BaLa2Te4 in Pnma
functional: r²SCAN+rVV10 shifted to the HSE06 gap
theoretical absorption onset energy minus bandgap: 0.64 eV
direct optical absorption onset E_onset at 10 μm⁻¹: 2.48 eV
linear absorption coefficient (direct transitions, 589 nm): 1.7 per μm
maximum theoretical PV efficiency for a 0.5-micrometer-thick absorber (direct absorption only): 15.1 %

RuOsSb₄ in P2/m, monoclinic
functional: r²SCAN shifted to the HSE06 gap
theoretical absorption onset energy minus bandgap: 0.63 eV
direct optical absorption onset E_onset at 10 μm⁻¹: 1.55 eV
linear absorption coefficient (direct transitions, 589 nm): 16 per μm
maximum theoretical PV efficiency for a 0.5-micrometer-thick absorber (direct absorption only): 10.9 %